| Formula | Space group | System | Theory | Thermopower S with 1e+18 carriers/cm³ at 300 K [μV K⁻¹] | Thermopower S with 1e+19 carriers/cm³ at 300 K [μV K⁻¹] | Thermopower S with 1e+20 carriers/cm³ at 300 K [μV K⁻¹] |
|---|---|---|---|---|---|---|
| Ca6SnO8 | Fm-3m | electrons | HSE06 with spin–orbit coupling | -379 | -190 | -57 |